DFT results

Compound	System	Functional	Remark	Forward barrier [eV]	Reverse barrier [eV]	Reaction energy (final less initial state) [eV]
near-interface Si dangling bond (back bonds: 2 Si, 1 O) in a HfO2/SiO2/Si(001) stack	0.6 Å into the Si from interface 1, the upper (001) face of Si against SiO2, total charge 0, reaction: Si• + H2 → Si-H + H	r2SCAN	one path at one site in one model; the released atom ends up bonded, not free; the same calculation in HSE06 missed its lab check	1.18	0.70	0.48